DFT results

Q: What does transition-state theory on optB88-vdW//r2SCAN+rVV10 give for the reaction O-H* + hexyne → O-(hexyne·H)* (hexyne = 3-hexyne) on methylated a-SiO2 (SiOCH model) with 2.8 Si-CH3 and 1.4 OH per nm² (1.45 nm² cell, gas at 10 Pa) (remark: r2SCAN+rVV10 missed its lab check on sticking probabilities; one patch of a glass that a learned potential made; the slab may have a lower form)?
A: The Arrhenius activation energy of the reaction from the adsorbed state (250 °C) is 1.78 eV, the log10 of the rate constant of the reaction from the adsorbed state in s⁻¹ (250 °C) is -5.6, the log10 of the reverse rate constant in s⁻¹ (250 °C) is -11.0 and the log10 of the reaction probability per collision (250 °C) is -14.2.